DFT results

crystal	case	theory	remark	result
(MeCp)Ir(CHD)/(CH₃)₃CNH₂ thermal ALD process for Ir on Ir(111)	doses: 10 Pa for 2 s then 100 Pa for 10 s, with 5 s purges, chd: 1,3-cyclohexadiene	a mean-field microkinetic model on rev-vdW-DF2 (worse than guessing on published processes)	this model missed its lab check; the model has no sink for the precursor's carbon, so any that stays limits growth; no growth of Ir, with solid C favoured; that may be false, as this functional puts deposition too far uphill	net Ir loading per cycle at T = 100 °C 0.00 atoms/nm²; net Ir loading per cycle at T = 200 °C 0.00 atoms/nm²; net Ir loading per cycle at T = 300 °C 0.00 atoms/nm²; net Ir loading per cycle at T = 400 °C 0.00 atoms/nm²
thermal ALD of IrSi on Si-terminated IrSi(011) (axes b < a < c) from Ir(C2H4)2Cp, then SiH4, then H2	doses: 10 Pa for 2 s then 100 Pa for 10 s then 100 Pa for 10 s, with 5 s purges	a mean-field microkinetic model on rev-vdW-DF2 (worse than guessing on published processes)	this model missed its lab check; growth from the precursor alone may be false; the model has no sink for the precursor's carbon, so any that stays limits growth; no growth of IrSi, with solid SiC favoured; that may be false, as this functional puts deposition too far uphill	net Ir loading per cycle at T = 100 °C 0.00 atoms/nm²; net Si loading per cycle at T = 100 °C 0.00 atoms/nm²; net Ir loading per cycle at T = 200 °C 0.00 atoms/nm²; net Si loading per cycle at T = 200 °C 0.00 atoms/nm²